First-principles data

Task: estimate the DFT-r2SCAN result for Ti at the Cu Σ11 (113) symmetric tilt GB with [11̄0] tilt axis (fcc) (most favorable segregation site, 1 solute per 0.85 nm²).
Answer: nearest Cu neighbour distance from the Ti solute 2.57 Å, Bader charge of the Ti solute 1.40 e, on-site moment of the Ti solute by Hirshfeld population analysis 0.00 μ_B and Voronoi volume of the Ti solute 12.8 Å³

Task: estimate the DFT-r2SCAN result for Ti replacing Cu at the (112)[11̄0] STGB in θ-CuAl₂ (most favorable segregation site, 1 solute per 0.83 nm²).
Answer: nearest Cu neighbour distance from the Ti solute 2.54 Å, nearest Al neighbour distance from the Ti solute 2.60 Å, on-site moment of the Ti solute by Hirshfeld population analysis 0.00 μ_B and Voronoi volume of the Ti solute 15.2 Å³